Simulation summary

compound, space group, case, method, result
K₃Fe₂O₄, Fdd2, at 300 K, r²SCAN+U, lattice thermal conductivity along the a axis 1.8 W/mK; κph ∥ b 2.0 W/mK; κ_lat (c axis) 1.2 W/mK
GdNi(SO4)(OH)3, Pnma, -, HSE06 hybrid DFT, high-frequency dielectric constant ε∞ 2.91; refr. index 1.70; double refraction 0.022; normal-incidence reflectivity from ε∞ 0.068; optical polarizability 12.3 Å³ per formula unit
Pt₆Si₅, P2₁/m, -, r2SCAN meta-GGA, Pt RMS displacement per axis at 0 K 0.031 Å; Si RMS displacement per axis at 0 K 0.048 Å
Sr₂CuTe₂F₂, P4̄m2, -, r2SCAN meta-GGA, average on-site force constant of Sr 88 N/m; average on-site force constant of Cu 74 N/m; average on-site force constant of Te 85 N/m; average on-site force constant of F 69 N/m